DFT results

r²SCAN predicts that Zr₈C₂N₃ in C2/m has a formation energy of -1.21 eV per atom.
r²SCAN gives Mn₅S₈ in F4̄3m a formation energy of -0.85 eV per atom.
r²SCAN+rVV10 gives Sr₃BiN in P6₃/mmc a formation energy of -1.09 eV per atom.
r²SCAN predicts that AuNbSe₂ in P6₃/mmc has a formation energy of -0.69 eV per atom.
r²SCAN gives Mg₃TiPd₁₂ in P4/mmm a formation energy of -0.52 eV per atom.
r²SCAN gives K₄BiPu₃O₁₂ in I4/mmm a formation energy of -2.43 eV per atom.
r²SCAN+rVV10 gives ZrSnCl6 in P-31c a formation energy of -1.80 eV per atom.
r²SCAN gives ZrPdPtAl in F-43m a formation energy of -0.98 eV per atom.
r²SCAN gives Li₂AgPO₄ in I4̄2m a formation energy of -2.11 eV per atom.
r²SCAN gives Nb₂AuSn in I4/mmm a formation energy of -0.21 eV per atom.
r²SCAN+U gives Cs2UBr2F4 in Immm a formation energy of -3.02 eV per atom.
r²SCAN predicts that IrCuAu in P4/nmm has a formation energy of 0.03 eV per atom.
r²SCAN gives Y₃ScPd₄ in Pmmm a formation energy of -0.88 eV per atom.
r²SCAN+rVV10 predicts that CsNa₄Cu₃Cl₁₂ in Im3̄ has a formation energy of -1.43 eV per atom.
r²SCAN gives Ba₃ZnGe₂O₈ in P3̄m1 a formation energy of -2.45 eV per atom.
r²SCAN predicts that CsCl-type LaAg has a formation energy of -0.26 eV per atom.
r²SCAN+rVV10 gives RaGdAuSe3 in Cmcm a formation energy of -1.71 eV per atom.
r²SCAN predicts that RbRh4O8 in C2/m has a formation energy of -1.12 eV per atom.
r²SCAN+rVV10 predicts that NaBrF₆ in C2/m has a formation energy of -1.52 eV per atom.
r²SCAN+rVV10 gives Nd₄N₂Te₃ in Pnma a formation energy of -1.78 eV per atom.
r²SCAN predicts that Ba₇In₂P₂ in Cmmm has a formation energy of -0.74 eV per atom.
r²SCAN predicts that Dy₂B₄O₉ in P1̄ has a formation energy of -3.12 eV per atom.
r²SCAN+rVV10 gives ZnC₂H₆ in P2₁/c a formation energy of -0.06 eV per atom.
r²SCAN predicts that Cu₄Zn₂Ge in Cmmm has a formation energy of 0.06 eV per atom.